Simulation summary

Formula  Space group  System  Functional  Remark  Result
InGaZnO4  P2/m  Ag on Ga's site, Ga and Zn ordered in rows, charge -1, spin 1/2, about Cs symmetry, nucleus: Ga with 5 O at 1.90 to 1.97 Å, 3.08 Å from the atom with the most spin  PBEsol on HSE06 geometries  -  ⁶⁹Ga quadrupole coupling constant -11.3 MHz; Voronoi spin population of the atom -0.001 electrons
wurtzite GaN  P63mc  interstitial Ni, charge +2, spin 1, about C3v symmetry, nucleus: Ga with 4 N at 1.94 to 1.99 Å, 3.79 Å from the atom with the most spin, mean of 3 alike  PBEsol on HSE06 geometries  -  ⁶⁹Ga quadrupole coupling constant 9.66 MHz; Voronoi spin population of the atom 0.004 electrons
beta-Ga2O3  C2/m  N on O's site, charge 0, spin 1/2, on the O site with 3 Ga at a mean 1.87 Å, about Cs symmetry, nucleus: Ga with 4 O at 1.83 to 1.86 Å, 3.39 Å from the atom with the most spin, mean of 2 alike  PBEsol on HSE06 geometries  the sign means little, as η is near 1  ⁶⁹Ga quadrupole coupling constant 14.2 MHz